{"compound": "Mo((CH3)3CN)(N(CH3)2)2 adsorbed on Mo/Si-terminated tetragonal MoSi2(110)", "method": "rev-vdW-DF2", "r_max(C–N), adsorbate-internal bonds [Å]": 1.48}